When monoclinic Rb2KGe3Cl9 in P21/m, #11 is calculated with DFT-HSE06, the computed band gap is 4.57 eV. We ran time-dependent r2SCAN on scheelite-type barium tungstate and found that its energy of the dominant peak in the electron energy-loss spectrum from time-dependent DFT is 26.6 eV. When triclinic BeHfF6 in P1, #1 is calculated with rev-vdW-DF2, the computed band gap is 6.26 eV. When tetragonal In7GeIrO8 in I4mm, #107 (temperature: 300) is calculated with Boltzmann equation in PET-MAD, on a structure that the potential relaxed and DFT didn't, the κ_C/(κ_P + κ_C) at 300 K (phonon BTE, ML potential) is 5 %, the four-phonon scattering fraction for heat-carrying phonons at 300 K (BTE, MLIP) is 7 % and the phonon MFP at 50% of cumulative κ_L at 300 K from the Boltzmann transport equation with an MLIP is 76.3 nm. We ran DFT-r2SCAN on monoclinic Ba3InN in C2/m, #12 and found that its volume per atom is 36.3 Å^3/atom. We ran HSE06, on the structure from r2SCAN, of the electrons alone, at long wavelengths on tetragonal zinc squarate in I-4, #82 and found that its HSE06 birefringence is 0.486 and its refractive index n (HSE06) is 1.768. We ran DFT-r2SCAN on BrF3 in Cmc21 and found that its computed E_P at the smallest direct gap is 0.02 eV. When AgMgAlCl6 in P312 is calculated with r2SCAN+rVV10, the electron effective mass m* is 0.42 m_e. When orthorhombic Cr2MnB12 in Pnnm, #58 is calculated with DFT-r2SCAN, the reflectivity at 58.4 nm (TDDFT) is 37.4 %, the reflectivity at 30.4 nm (TDDFT) is 1.06 %, the absorption length at 58.4 nm (TDDFT) is 6.4 nm and the absorption length at 30.4 nm (TDDFT) is 39.6 nm. When tetragonal Lu2Hf2TaAg3 in P4/mmm, #123 is calculated with PBEsol with the coupling to phonons, the Sommerfeld coefficient is 24.25 mJ/(mol K²). When orthorhombic SrCu2SiSe4 in I222, #23 is calculated with DFT-PBE, the hole effective mass in the heaviest direction is 0.75 m_e, the valence-band DOS effective mass is 0.44 m_e, the energy separation between the highest and second-highest valence bands at the VBM k-point is 1.37 eV and the minimum VB1–VB2 splitting over states near the VBM is 1.26 eV. We ran r2SCAN, from the Fermi surface on rhombohedral La3Pt4 in R-3, #148 and found that its mean plasma energy ħω_p is 2.38 eV. We ran r2SCAN, of the electrons alone on RbAt in Fm-3m and found that its refractive index n is 1.725 and its birefringence is 0.000. We ran DFT-r2SCAN on KHg2InO4 in C2/m and found that its net spin moment is 0.00 μ_B/atom. We ran r2SCAN+rVV10 on orthorhombic CsLiTiSe3 in Cmc21, #36 (remark: without LO-TO splitting) and found that its highest phonon wavenumber at q = 0 (without LO–TO splitting) is 452 1/cm. We ran r2SCAN+rVV10 on rhombohedral ScInO2 in R3m, #160 and found that its formation enthalpy is -2.60 eV atom⁻¹. We ran DFT-r2SCAN on hexagonal Li2Si(CN2)3 in P63/mcm, #193 and found that its volume per atom is 9.7 Å^3/atom. When tetragonal Ba4BiAsO in I4mm, #107 is calculated with DFT-HSE06, the computed direct gap E_g^dir is 1.12 eV. We ran r2SCAN+rVV10 on chalcopyrite ZnSiAs2 in I-42d and found that its lowest optical phonon frequency ω_opt(Γ) is 79 1/cm and its highest optical phonon frequency for q → 0 including the nonanalytic term is 412 1/cm. We ran DFT-HSE06 on tetragonal NaAgSe in P4/nmm, #129 and found that its computed direct gap E_g^dir is 0.97 eV. In the lab, SnCl2 (Pnma) shows a cohesive energy of 870.6 kJ/mol (enthalpy of atomisation at 298.15 K). In the lab, SnCl2 (phase not stated) shows a density of 3.95 g/cm³ (orthorhombic). When SnCl2 in Fm-3m is calculated with r2SCAN+rVV10, the crystallographic density D_x is 3.89 g/cm3 and the cohesive energy of the solid is 3.18 eV atom⁻¹. We ran r2SCAN+rVV10 on tetragonal NaTa3O7 in I-4m2, #119 and found that its formation enthalpy is -2.85 eV atom⁻¹. We ran DFT-PBE on cubic Li2YbIn in Fm-3m, #225 and found that its formation enthalpy is -0.25 eV atom⁻¹. We ran DFT-r2SCAN on orthorhombic WReB in Ima2, #46 and found that its computed band gap is 0.00 eV.